Computed values

Cu at the Σ = 9 (221)[11̄0] symmetric tilt grain boundary in bcc Mo, boundary loaded with 1.12 solute atoms per nm² by RPBE (remark: the same calculation in r2SCAN missed its lab check) → segregation energy from its most stable site in bulk Mo (negative if bound) (most stable site) -1.27 eV